Calculated properties

With rev-vdW-DF2, we obtain for free-standing single layer of 1T-SnS₂ with one adsorbed copper atom (remark: not checked against measurements) a binding energy of the free neutral atom to the sheet (positive if bound) of 2.96 eV. Calculations on an isolated Se adatom on a freestanding 2H-phase WSe₂ monolayer biaxially stretched by 4% with rev-vdW-DF2 (remark: not checked against measurements) yield a binding energy of the free neutral atom to the sheet (positive if bound) of 1.44 eV. Calculations on interstitial vanadium inside the layer in free-standing monolayer 2H-WS2 with HSE06 (remark: the same atoms are lower as another defect; not checked against measurements) yield a binding energy of the free neutral atom to the sheet (positive if bound) of -0.99 eV. With HSE06, we obtain for silicon interstitial embedded in the layer of an unsupported 2H-MoS₂ monolayer (remark: the same atoms are lower as another defect; not checked against measurements) a binding energy of the free neutral atom to the sheet (positive if bound) of 0.37 eV.